DFT results

Formula & System & Theory & Remark & Height of the monolayer's topmost atom above that of the uncoated surface, excluding hydrogen atoms [Å] \\
\hline
clean α-Al$_2$O$_3$(1-102) surface & ordered monolayer of the amine C4H11N (R-NH2 → RNH2*, R = butyl), 2.74 molecules/nm², 2 per cell & rev-vdW-DF2 & this kind of calculation missed its lab check & 3.6 \\